At the r2SCAN level, Zn4Pt5Mg(101) surface (P4/mmm) (film 8.5 angstroms in thickness) shows a vacuum work function of 4.3 eV.
At the r2SCAN level, Rh4FeSi2(0001) surface (R-3m) (film 19.9 angstroms in thickness) shows a vacuum work function of 4.4 eV.
According to r²SCAN+SOC, La2Sr(10-10) surface (P-3m1) (film 6.6 angstroms in thickness) has a vacuum work function of 2.7 eV.
At the HSE06 level, the (110) surface of Ta3MoN4 (P2/m) (7.5 Å film) shows a vacuum work function of 4.4 eV.